amorphous In-Ga-Zn oxide (In:Ga:Zn = 1:3:6), interstitial H (charge 0; as H on metal; nearest metals Zn at 1.8 Å, Zn at 1.8 Å, Zn at 2.1 Å, Zn at 2.4 Å and Ga at 3.0 Å)
functional: HSE06 on r2SCAN geometries
remark: not checked against measurements; a learned potential made the glass; the structure isn't a minimum in HSE06; this form is never the stable one in HSE06
standard deviation of the full EPR spectrum due to In, Ga and H hyperfine splittings: 13.7 mT
residual In, Ga and H hyperfine-induced ESR width without the dominant nucleus (SD of the full spectrum about its centre): 4.9 mT
spin participation ratio (as a fraction of a cell of about 150 atoms): 0.059

GaN, lithium-for-gallium substitution paired with the nitrogen vacancy, total spin moment of 0 μB in the +1 charge state and 1 μB in the 0 charge state
functional: HISS
remark: one charge is never the lowest (negative U); from an extrapolated curve; such barriers missed their lab check, and real ones can be far lower
classical electron-capture energy barrier from the crossing of the configuration-coordinate curves, initial charge +1: 0.30 eV

α-Al2O3 (surface orientation (0001), no adsorbates), ordered monolayer of the carboxylic acid C13H26O2 (R-COOH → RCOO* + H*, R = dodecyl, H* on a surface anion), 3.41 molecules per square nanometre, with 2 in the computational cell
functional: optB88-vdW on rev-vdW-DF2 geometries
remark: this kind of calculation missed its lab check; such changes were mostly too negative
change in work function after coating, taken as the vacuum-level step with band bending neglected: -0.81 eV

m-ZrO2, ruthenium-for-zirconium substitution, total spin moment of 2 μB in the 0 charge state and 1 μB in the -1 charge state
functional: DD-r2SCAN
remark: such values missed their lab check
photoluminescence linewidth at 0 K for recombination of a conduction-band electron with the defect in charge state 0: 0.55 eV

bare (110) face of tungsten, MoCl5 adsorbed on a full inhibitor layer of trimethoxy(propyl)silane (bound by Si(nPr)(OMe)3 → SiC5H13O2* + CH2O* + ½ H2; 2.0 per nm²), 1.48 nm² supercell, gas pressure 10 Pa
functional: transition-state theory on optB88-vdW//r2SCAN+rVV10
remark: not checked against measurements; the reference layer relaxed to a lower form; with estimated vibrations
log10(θ) at adsorption-desorption equilibrium for the intact molecule, 400 °C, reactions ignored: 0.0

SiMe3Cl adsorbed on Ge(100)-(2×1), with one OH and one H on each dimer, and every OH on the same side of the row, coverage 0.78 per nm², reacted: split into SiC3H9 (on O) and Cl (unbound), 1 Si-Cl bond opened
functional: RPBE-D3//r2SCAN+rVV10
remark: not checked against measurements; other products may be lower
E_ads for reactive adsorption from the gas phase (negative if exothermic): -0.66 eV

the reactant complex of the gas-phase reaction HfCl4 + Si(CH3)(OSiH3)3 → Hf(CH3)Cl3 + SiCl(OSiH3)3, singlet; second reactant: a molecular model of a methyl; surface modeled: a low-k organosilicate
functional: ωB97M-V//ωB97X-D3(BJ)
remark: not checked against measurements
enthalpy relative to the separated reactants at 298 K: -56.1 kJ mol⁻¹

wurtzite BeO (space group P63mc), B on Be's site, charge -1, B relaxed off the site, no free-carrier scattering, 1e20 defects/cm³, averaged over directions
functional: HSE06 (partly with r2SCAN force constants) + T-matrix and Boltzmann transport
remark: the same calculation in r2SCAN missed its lab check on dopants that give free carriers; the defect's scattering is probably a little low
κ_L at 200 K: 191 W m-1 K-1
κ_L at 400 K: 122 W m-1 K-1
κ_L at 600 K: 91.7 W m-1 K-1